Calculated properties

clean Mo(110), C atom (in C2H6In; bonded to 3 H and In, and to Mo of the surface) of the adsorbed product of the step InMe3 → InMe2* + Me*, surface coverage 0.89 nm⁻² | PBEsol ΔSCF on r²SCAN+rVV10 geometries (remark: not checked against measurements; the product may have lower forms) | C 1s CLS (ref.: C bonded to 3 H and In in InMe3 gas, WF of adsorbate-free surface added): -1.38 eV
SiO₂-covered 4H-SiC(11̄00), C atom (bonded to 3 Si at 1.78 to 1.81 Å; 1.9 Å from the defect's centre; 1.2 Å into the 4H-SiC from the interface) at interstitial H (charge -1; 0.6 Å into the amorphous SiO2 from the interface) in a stack | r²SCAN ΔSCF on HSE06 geometries (remark: atoms' shifts narrowly missed their lab check; one small model of the interface; the H stays a proton, with its electrons on the stack's own atoms) | defect-induced shift in the C 1s binding energy of the same atom: -3.52 eV
bare W(110), C atom (bonded to 3 H and C; C-C 1.50 Å) of intact adsorbed acetone, coverage 0.88 per nm² | PBEsol ΔSCF on r²SCAN+rVV10 geometries (remark: not checked against measurements) | core-level C 1s binding-energy shift (relative to C bonded to 3 H and C in gaseous acetone, after adding the adsorbate-free surface's work function): -1.63 eV
clean Ru(0001), C atom (bonded to 3 H and C) of intact adsorbed BuSH, surface coverage 0.99 nm⁻² | PBEsol ΔSCF on r²SCAN+rVV10 geometries (remark: not checked against measurements; at best metastable, as a reacted form is lower; the hole is probably overscreened in this small cell) | core-level C 1s binding-energy shift (relative to C bonded to 3 H and C in gaseous BuSH, after adding the adsorbate-free surface's work function): -0.83 eV
clean Ir(111), C atom (in C2H6In; bonded to 3 H and In; one of 2 alike) of the adsorbed product of the step InMe3 → InMe2* + Me*, surface coverage 0.98 nm⁻² | PBEsol ΔSCF on r²SCAN+rVV10 geometries (remark: not checked against measurements; the product may have lower forms) | C 1s CLS (ref.: C bonded to 3 H and In in InMe3 gas, WF of adsorbate-free surface added): -1.10 eV
bare Rh(111), C atom (in C2H6N; bonded to 3 H and N; one of 2 alike) of reacted Ta(NMe2)5 (split into C8H24N4Ta (on Rh) and C2H6N (on Rh)), coverage 1.01 per nm² | r²SCAN ΔSCF on r²SCAN+rVV10 geometries (remark: not checked against measurements; other products may be lower) | C 1s core-level shift with respect to C bound to 3 H and N in gaseous PDMAT after adding the adsorbate-free surface's work function: -0.28 eV | initial-state part of the C 1s shift (relative to C bonded to 3 H and N in gaseous Ta(NMe2)5, after adding the adsorbate-free surface's work function): 2.13 eV | final-state (screening) part of the C 1s shift (relative to C bonded to 3 H and N in gaseous Ta(NMe2)5, after adding the adsorbate-free surface's work function): -2.41 eV
bare amorphous InGaZnO4, C atom (bonded to 3 H and N; C-N 1.48 Å) of intact adsorbed (3-dimethylaminopropyl)dimethylindium, coverage 0.86 per nm² | PBEsol ΔSCF on r²SCAN+rVV10 geometries (remark: not checked against measurements; one small patch, and a learned potential made the glass; partly dissociated, with a bond stretched by over 18%; at best metastable, as a reacted form is lower) | core-level C 1s binding-energy shift (relative to C bonded to 3 H and N in gaseous InMe2(dmp)): 0.70 eV
SiO₂(101) (α-cristobalite, single SiOH: 4.9 nm⁻²), C atom (in a molecule with no bond to the surface; bonded to O and 2 C; one of 2 alike) of intact adsorbed hexafluoroacetylacetone (enol), surface coverage 0.61 nm⁻² | HSE06 ΔSCF on r²SCAN+rVV10 geometries (remark: not checked against measurements; less sure, as electrons probably drifted into a level that the hole pulls down) | C 1s binding energy shift relative to C bonded to O and 2 C in gas-phase Hhfac (heavy-atom neighbors at 1.31, 1.36 and 1.52 Å): -0.08 eV
clean (1̄11)-oriented monoclinic HfO₂ surface, C atom (in C9H17HfN2; bonded to 3 H and N; one of 4 alike) of the adsorbed product of the step HfCp(NMe2)3 → Hf(C5H5)(NMe2)2* + NMe2*, surface coverage 0.76 nm⁻² | PBEsol ΔSCF on r²SCAN+rVV10 geometries (remark: not checked against measurements; the product may have lower forms) | BE(C 1s) − BE(C 1s of C bound to 3 H and one N in gas-phase HfCp(NMe2)3): -0.01 eV
clean NiAl(110) surface, C atom (bonded to N and 2 C; 3.2 Å above the adsorbate-free surface's top heavy atom) of intact adsorbed benzotriazole, surface coverage 1.08 nm⁻² | PBEsol ΔSCF on r²SCAN+rVV10 geometries (remark: not checked against measurements) | core-level C 1s binding-energy shift (relative to C bonded to N and 2 C in gaseous benzotriazole, 1.38, 1.40 and 1.41 Å from its heavy neighbours, after adding the adsorbate-free surface's work function): -0.45 eV
clean TiN(100) surface, C atom (bonded to H and 2 C, and to Ti of the surface; one of 2 alike) of intact adsorbed benzaldehyde, surface coverage 0.86 nm⁻² | PBEsol ΔSCF on r²SCAN+rVV10 geometries (remark: not checked against measurements) | core-level C 1s binding-energy shift (relative to C bonded to H and 2 C in gaseous benzaldehyde, 1.39 and 1.39 Å from its heavy neighbours, after adding the adsorbate-free surface's work function): -3.75 eV
unpassivated silicon (100) in the p(2×2) tilted-dimer structure, C atom (bonded to 3 H and O) of intact adsorbed MeOH, surface coverage 0.85 nm⁻² | HSE06 ΔSCF on r²SCAN+rVV10 geometries (remark: not checked against measurements; less sure, as electrons probably drifted into a level that the hole pulls down) | C 1s ΔBE vs. C bonded to 3 H and O in MeOH gas: -0.14 eV
clean (1̄11)-oriented monoclinic ZrO₂ surface, C atom (bonded to 3 H and N; one of 4 alike) of intact adsorbed SiMe2(NMe2)2, surface coverage 0.75 nm⁻² | PBEsol ΔSCF on r²SCAN+rVV10 geometries (remark: not checked against measurements) | ΔBE(C 1s) relative to C bonded to 3 H and 1 N in Me2Si(NMe2)2(g): -0.10 eV
AlN(10-10), with one NH2 on each top Al and one H on each top N, C atom (in C4H10Al; bonded to 2 H, C and Al; one of 2 alike) of the adsorbed product of the step N-H* + AlEt3 → N-AlEt2* + C2H6, coverage 1.08 per nm² | r²SCAN ΔSCF on r²SCAN+rVV10 geometries (remark: not checked against measurements; the product may have lower forms) | ΔEB(C 1s) with C bonded to 2 H, C and Al in gas-phase AlEt3 as zero: -1.62 eV | initial-state part of the C 1s shift (relative to C bonded to 2 H, C and Al in gaseous AlEt3): -0.42 eV | final-state (screening) part of the C 1s shift (relative to C bonded to 2 H, C and Al in gaseous AlEt3): -1.20 eV
amorphous Al₂O₃ bearing 7.2 OH groups per square nanometer, C atom (bonded to H and 2 C) of intact adsorbed acetylacetone (enol), surface coverage 0.90 nm⁻² | HSE06 ΔSCF on r²SCAN+rVV10 geometries (remark: not checked against measurements; one small patch, and a learned potential made the glass; the surface is metastable, as it has a lower form) | shift in carbon 1s binding energy from that of carbon bonded to hydrogen and 2 carbon atoms in acetylacetone vapour: 0.33 eV
bare Pnma-NiSi(010) (shortest cell edge along b), C atom (bonded to O and Mo; one of 4 alike) of intact adsorbed Mo(CO)6, surface coverage 0.89 nm⁻² | RPBE ΔSCF on r²SCAN+rVV10 geometries (remark: not checked against measurements; the thin slab distorts; the surface is metastable, as it has a lower form; at best metastable, as a reacted form is lower; a bond of the surface opens) | C 1s core-level shift (work function of the adsorbate-free surface added) with respect to C bound to O and Mo in gaseous molybdenum hexacarbonyl: -2.56 eV
clean In₂O₃(111) (bixbyite, space group Ia-3), C atom (in C2H3O2; bonded to 2 O and C) of reacted acetic acid (split into C2H3O2 (on In) and H (on O)), surface coverage 0.56 nm⁻² | HSE06 ΔSCF on r²SCAN+rVV10 geometries (remark: not checked against measurements; other products may be lower; less sure, as electrons probably drifted into a level that the hole pulls down) | ΔEB(C 1s) relative to C coordinated by 2 O and one C in AcOH gas: -1.27 eV
adsorbate-free (100) surface of Si₀.₅Ge₀.₅ with p(2×2)-ordered tilted dimers, C atom (bonded to 2 O and C) of intact adsorbed acetic acid, surface coverage 0.82 nm⁻² | PBEsol ΔSCF on r²SCAN+rVV10 geometries (remark: not checked against measurements; one random arrangement of the alloy; less sure, as electrons probably drifted into a level that the hole pulls down) | ΔEB(C 1s) relative to C coordinated by 2 O and one C in AcOH gas: -1.97 eV